Simulation summary

compound & space group & method & shear modulus [GPa] & Young's modulus [GPa] \\
\hline
Sr7V4Te12O41 & P-1, #2 & r2SCAN & 23 & 59 \\
KZr2Te6 & Immm, #71 & r2SCAN+rVV10 & 21 & 54 \\